Calculated properties

- YCaB2Se6 (R-3): OFR2 V/N 25.5 A^3/atom
- Tl2CaSe2O8 (R-3m): SevenNet-0 (machine-learned potential) V/N 17.9 A^3/atom
- Lu3O (P63/mcm), biaxially strained by +0.8% in the (10-10) plane: DFT-HSE06 V/N 22.3 A^3/atom
- TaMo2N3 (R32): TM V/N 10.3 A^3/atom